[DFT-PBEsol] barium calcium selenide (Ba3CaSe4) (P4/mmm, #123), -1.5% uniaxial strain along [110]: elastic strain energy = 2.297 meV atom⁻¹, uniaxial stress (+ tensile, − compressive) = -1.533 GPa
[DFT-PBEsol] Al2Ga4P3As3 (P-4m2, #115), +3% uniaxial strain along [100]: elastic strain energy = 6.914 meV atom⁻¹, uniaxial stress (+ tensile, − compressive) = 3.396 GPa